MgS in R3m / r2SCAN meta-GGA / frequency of the highest polar LO mode: 435 cm^-1 [expt.: MgS (NaCl type, Fm-3m): zone-centre LO phonon 430 cm⁻¹]
KZn4Sb3O12 in R3 / r2SCAN meta-GGA / frequency of the highest polar LO mode: 722 cm^-1
monoclinic CeCuS2 in P2_1/c, #14 / r2SCAN and PBEsol+U / frequency of the highest polar LO mode: 307 cm^-1
LaTeF in P-6m2 / r2SCAN meta-GGA / frequency of the highest polar LO mode: 312 cm^-1